compound  symmetry  functional  result
KIn(SeO3)2  Pnma  r2SCAN shifted to the HSE06 gap  onset of direct absorption at 1 per μm 5.28 eV; theoretical onset above band gap 0.48 eV; onset of direct absorption at 10 per μm 5.62 eV; direct absorption at 589 nm 0.00 per μm; efficiency of an ideal solar cell 0.5 μm thick by direct absorption 0.0 %
Al<sub>3</sub>Fe<sub>4</sub>Mn  P4/mmm  r2SCAN  interband ε2 (0.5 eV) 68; interband ε2 (0.75 eV) 55; interband ε2 (1 eV) 41; interband ε2 (1.25 eV) 33; interband ε2 (1.5 eV) 26; interband ε2 (2 eV) 23